DFT results

V2SiO4 in Fd-3m, interstitial H atom
functional: r2SCAN+U
binding energy of one added H atom: -2.16 eV
volume that one added H atom takes up: 4.2 Å³
change of the cell's net moment with one H atom added: 1 μB

Mg4NbRh4Al in Cmmm
functional: r²SCAN
computed band gap: 0.00 eV

Hf7TeO16 in P2_1
functional: r²SCAN
bulk modulus: 193 GPa

AcCuSb2 in P4/nmm, (101) surface
functional: r2SCAN+rVV10
work function: 4.24 eV